With the filling of voids (a learned potential's choice of filling), we obtain for CoF4 in R-3 (element: Li) a Li atoms taken up per formula unit of 0.33.

With the filling of voids (a learned potential's choice of filling), we obtain for GdV(BO3)2 in R-3, no. 148 (element: Li) a Li atoms taken up per formula unit of 1.

With the filling of voids (a learned potential's choice of filling), we obtain for CrO2 in C2/m, no. 12 (element: Li) a Li atoms taken up per formula unit of 0.33.

Calculations on FeF4 in Fdd2, no. 43 (element: Li) with the filling of voids (a learned potential's choice of filling) yield a Li atoms taken up per formula unit of 1.

Calculations on SrMnF6 in R-3m, no. 166 with the filling of voids (a learned potential's choice of filling) yield a Li atoms taken up per formula unit of 1.

With the filling of voids (a learned potential's choice of filling), we obtain for Li2Ti3O6 in C2/m, no. 12 (element: Li) a Li atoms taken up per formula unit of 1.

With the filling of voids (a learned potential's choice of filling), we obtain for MnF3 in C222_1, no. 20 (element: Li) a Li atoms taken up per formula unit of 0.5.

With the filling of voids (a learned potential's choice of filling), we obtain for MgFeF6 in P-1, no. 2 (element: Li) a Li atoms taken up per formula unit of 1.

Calculations on LiV2O4 in Fd-3m, no. 227 (element: Li) with the filling of voids (a learned potential's choice of filling) yield a Li atoms taken up per formula unit of 1.

With the filling of voids (a learned potential's choice of filling), we obtain for LiTi3O5 in Cm, no. 8 (element: Li) a Li atoms taken up per formula unit of 1.

Calculations on Y4Ga3 in P4/mmm, no. 123 (element: Li) with the filling of voids (a learned potential's choice of filling) yield a Li atoms taken up per formula unit of 1.